Simulation summary

We ran r2SCAN+rVV10 on C12H8O2 (P21/c) and found that its elastic constant C44 is 9.5 GPa, its elastic constant C55 is 7.5 GPa, its elastic constant C66 is 5.5 GPa, its elastic constant C15 is 0.6 GPa, its elastic constant C25 is 1.5 GPa and its elastic constant C35 is 8.3 GPa.

When SmPtSn (Pnma) is calculated with r2SCAN, the elastic constant C11 is 168 GPa, the elastic constant C12 is 63.3 GPa, the elastic constant C13 is 71.8 GPa, the elastic constant C22 is 183 GPa, the elastic constant C23 is 117 GPa and the elastic constant C33 is 180 GPa.

We ran r2SCAN on monoclinic Ba₆O₅F (C2/m, No. 12) and found that its elastic constant C44 is 38.3 GPa, its elastic constant C55 is 38.7 GPa, its elastic constant C66 is 33.8 GPa, its elastic constant C15 is -6.3 GPa, its elastic constant C25 is 6.3 GPa and its elastic constant C35 is -0.1 GPa.

When triclinic RuP₃ (P1̄, No. 2) is calculated with r2SCAN, the elastic constant C45 is -7.8 GPa, the elastic constant C46 is 4.5 GPa and the elastic constant C56 is 0.7 GPa.

We ran r2SCAN on monoclinic zinc iodate (P2₁, No. 4) and found that its elastic constant C11 is 96.0 GPa, its elastic constant C12 is 24.2 GPa, its elastic constant C13 is 38.3 GPa, its elastic constant C22 is 28.7 GPa, its elastic constant C23 is 31.8 GPa and its elastic constant C33 is 94.6 GPa.

We ran r2SCAN on La5Co2 (C2/c) and found that its elastic constant C44 is 12.8 GPa, its elastic constant C55 is 13.8 GPa, its elastic constant C66 is 10.8 GPa, its elastic constant C15 is 2.3 GPa, its elastic constant C25 is -0.5 GPa and its elastic constant C35 is -7.7 GPa.

We ran r2SCAN on beta-silver aluminium oxide and found that its elastic constant C44 is 37.6 GPa, its elastic constant C55 is 24.5 GPa and its elastic constant C66 is 30.6 GPa.

When monoclinic bismuth trisulfide (C2/m, No. 12) is calculated with r2SCAN+rVV10, the elastic constant C11 is 103 GPa, the elastic constant C12 is 32.2 GPa, the elastic constant C13 is 32.2 GPa, the elastic constant C22 is 89.9 GPa, the elastic constant C23 is 37.9 GPa and the elastic constant C33 is 79.1 GPa.

We ran r2SCAN on La4Rh4O11 (Pm) and found that its elastic constant C46 is -1.7 GPa.

We ran r2SCAN+rVV10 on monoclinic C₆H₉GdO₉ (P2₁, No. 4) and found that its elastic constant C44 is 27.5 GPa, its elastic constant C55 is 12.4 GPa, its elastic constant C66 is 27.0 GPa, its elastic constant C15 is 2.8 GPa, its elastic constant C25 is -2.0 GPa and its elastic constant C35 is 2.2 GPa.

We ran r2SCAN on rhombohedral Zr₆RhIn (R3̄, No. 148) and found that its elastic constant C11 is 158 GPa, its elastic constant C12 is 48.6 GPa, its elastic constant C13 is 72.5 GPa, its elastic constant C33 is 181 GPa, its elastic constant C44 is 45.5 GPa and its elastic constant C14 is 11.9 GPa.

We ran r2SCAN on CaAg2Se2 (P-3m1) and found that its elastic constant C11 is 90.0 GPa, its elastic constant C12 is 43.5 GPa, its elastic constant C13 is 39.7 GPa, its elastic constant C33 is 87.7 GPa, its elastic constant C44 is 25.8 GPa and its elastic constant C14 is 6.2 GPa.

When trigonal Bi₂Ge₂S₅ (P3̄m1, No. 164) is calculated with r2SCAN+rVV10, the elastic constant C11 is 107 GPa, the elastic constant C12 is 26.7 GPa, the elastic constant C13 is 22.6 GPa, the elastic constant C33 is 49.6 GPa, the elastic constant C44 is 22.3 GPa and the elastic constant C14 is -9.6 GPa.

When La2ZnGa (P4/mmm) is calculated with r2SCAN, the elastic constant C11 is 72.6 GPa, the elastic constant C12 is 36.7 GPa, the elastic constant C13 is 40.1 GPa, the elastic constant C33 is 75.9 GPa, the elastic constant C44 is 31.8 GPa and the elastic constant C66 is 35.5 GPa.

We ran r2SCAN on Ba5CaMg6 (Immm) and found that its elastic constant C44 is 17.3 GPa, its elastic constant C55 is 4.1 GPa and its elastic constant C66 is 16.7 GPa.

We ran r2SCAN on rhombohedral Ni₃MnSe₆ (R3, No. 146) and found that its elastic constant C11 is 135 GPa, its elastic constant C12 is 56.5 GPa, its elastic constant C13 is 64.6 GPa, its elastic constant C33 is 104 GPa, its elastic constant C44 is 37.3 GPa and its elastic constant C14 is -3.3 GPa.

We ran r2SCAN on orthorhombic Zr₄IrZn₃ (Pmmm, No. 47) and found that its elastic constant C11 is 153 GPa, its elastic constant C12 is 116 GPa, its elastic constant C13 is 126 GPa, its elastic constant C22 is 201 GPa, its elastic constant C23 is 56.8 GPa and its elastic constant C33 is 223 GPa.

We ran r2SCAN on monoclinic Ir₂In₅ (C2/c, No. 15) and found that its elastic constant C46 is 3.7 GPa.

When rhombohedral Mg₃Rh₂Ga₂ (R3̄m, No. 166) is calculated with r2SCAN, the elastic constant C11 is 208 GPa, the elastic constant C12 is 93.9 GPa, the elastic constant C13 is 48.5 GPa, the elastic constant C33 is 101 GPa, the elastic constant C44 is 24.7 GPa and the elastic constant C14 is 14.4 GPa.

When monoclinic La₃Ni₄Zn₂ (C2/m, No. 12) is calculated with r2SCAN, the elastic constant C46 is 4.4 GPa.

We ran r2SCAN on tetragonal Y₅Ir₃ (P4/ncc, No. 130) and found that its elastic constant C11 is 131 GPa, its elastic constant C12 is 87.9 GPa, its elastic constant C13 is 61.0 GPa, its elastic constant C33 is 124 GPa, its elastic constant C44 is 34.6 GPa and its elastic constant C66 is 26.3 GPa.

We ran r2SCAN+rVV10 on monoclinic La₄Bi₂N₂Se (C2/m, No. 12) and found that its elastic constant C46 is -1.7 GPa.

We ran r2SCAN on Ta5Mn4P4 (I4/m) and found that its elastic constant C11 is 347 GPa, its elastic constant C12 is 89.4 GPa, its elastic constant C13 is 163 GPa, its elastic constant C33 is 336 GPa, its elastic constant C44 is 156 GPa and its elastic constant C66 is 107 GPa.

We ran r2SCAN+U on monoclinic CaMn₂SbO₄ (C2/c, No. 15) and found that its elastic constant C46 is 3.9 GPa.